First-principles data

* low-cristobalite SiO2 (101) facet terminated by single silanols at 4.9/nm², surface O atom (bonded to H and Si, and to Zr of the adsorbate; donating an H bond to O; level with the adsorbate-free surface's top heavy atom) beside the adsorbed product of the step O-SiMe3* + ZrCl4 → O-ZrCl3* + SiMe3Cl (earlier: SiMe3(NMe2) binds at O-H and loses NMe2 as HNMe2), areal coverage of 0.61 per square nanometer: HSE06 ΔSCF on r2SCAN+rVV10 geometries (remark: its lab check passed, but had no case like this; the product may have lower forms) O 1s binding energy (referenced to the vacuum level of the adsorbate-free surface, calibrated to one measured line) 539.29 eV, O 1s BE shift from the substrate signal 1.34 eV
* pristine monoclinic HfO2(-111), surface O atom (bonded to H and 2 Hf; 0.1 Å above the adsorbate-free surface's top heavy atom) beside reacted HCl (split into Cl (on Hf) and H (on O)), areal coverage of 0.76 per square nanometer: PBEsol ΔSCF on r2SCAN+rVV10 geometries (remark: its lab check passed, but had no case like this; other products may be lower) O 1s binding energy (referenced to the vacuum level of the adsorbate-free surface, calibrated to one measured line) 537.08 eV, O 1s BE shift from the substrate signal 1.43 eV
* pristine copper (111) substrate, O atom (bonded to C, and to Cu of the surface) of intact adsorbed acetic acid, areal coverage of 1.14 per square nanometer: PBEsol ΔSCF on r2SCAN+rVV10 geometries O 1s core-level binding energy relative to E_F (calibrated against one experimental peak) 532.16 eV
* amorphous Al2O3 with 7.2 OH groups/nm², surface O atom (bonded to H and Al, and to Al of the adsorbate; 0.2 Å below the adsorbate-free surface's top heavy atom) beside intact adsorbed AlHMe2, areal coverage of 0.90 per square nanometer: r2SCAN ΔSCF on r2SCAN+rVV10 geometries (remark: its lab check passed, but had no case like this; one small patch, and a learned potential made the glass; the surface is metastable, as it has a lower form; a bond of the surface opens) O 1s binding energy (referenced to the vacuum level of the adsorbate-free surface, calibrated to one measured line) 538.07 eV, O 1s BE shift from the substrate signal 2.04 eV, O 1s initial-state shift vs. the substrate line 1.08 eV, final-state (screening) contribution to the O 1s binding energy shift from the substrate line 0.96 eV
* amorphous InGaZnO4 with 6.9 OH groups/nm², surface O atom (bonded to H and 2 Zn; accepting an H bond from O, donating an H bond to S; 0.7 Å below the adsorbate-free surface's top heavy atom) beside reacted H2S (split into SH (on Zn) and H (on O)), areal coverage of 0.86 per square nanometer: r2SCAN ΔSCF on r2SCAN+rVV10 geometries (remark: its lab check passed, but had no case like this; one small patch, and a learned potential made the glass; the surface is metastable, as it has a lower form; other products may be lower) O 1s binding energy (referenced to the vacuum level of the adsorbate-free surface, calibrated to one measured line) 536.26 eV, O 1s BE shift from the substrate signal 1.71 eV, O 1s initial-state shift vs. the substrate line 0.74 eV, final-state (screening) contribution to the O 1s binding energy shift from the substrate line 0.97 eV
* pristine molybdenum (110) substrate, O atom (in ClMoO; bonded to Mo, and to 3 Mo of the surface) of reacted MoOCl4 (split into ClMoO (on Mo) and 3 × Cl (on Mo)), areal coverage of 0.89 per square nanometer: PBEsol ΔSCF on r2SCAN+rVV10 geometries (remark: its lab check passed, but had no case like this; other products may be lower) O 1s core-level binding energy relative to E_F (calibrated against one experimental peak) 531.09 eV